Calculated properties

DFT (r2SCAN) run on AuGaI4 (space group I-4, No. 82) finished: volume per atom = 39.9 Å^3/atom